RuO2(110) surface without adsorbates, reaction MeOH → OMe* + H* (dissociative adsorption), lateral cell area of 1.18 nm²; r2SCAN+rVV10 (remark: r2SCAN+rVV10's magnetism here may be an artefact); Bader charge of the reacting Ru atom at the transition state 1.84 e; Bader charge of the reacting H atom at the transition state 0.63 e